We ran r2SCAN meta-GGA on the Sc$_{5}$AsSe$_{4}$ (010) surface (space group Immm) and found that its r²SCAN adsorption energy E$_{ads}$ of molecularly adsorbed NH$_{3}$ is -0.99 eV.

We ran r2SCAN meta-GGA on the (31-2) surface of Sc4SeS4 (space group C2/m) and found that its r²SCAN adsorption energy E$_{ads}$ of molecularly adsorbed NH$_{3}$ is -1.09 eV.

We ran r2SCAN meta-GGA on the Y$_{2}$Mg$_{2}$Si$_{2}$Te (01$\bar{1}$5) surface (space group R$\bar{3}$m) and found that its r²SCAN adsorption energy E$_{ads}$ of molecularly adsorbed NH$_{3}$ is -1.12 eV.

We ran r2SCAN meta-GGA on the Y$_{4}$NiTe$_{3}$ (121) surface (space group P2/c) and found that its r²SCAN adsorption energy E$_{ads}$ of molecularly adsorbed NH$_{3}$ is -1.10 eV.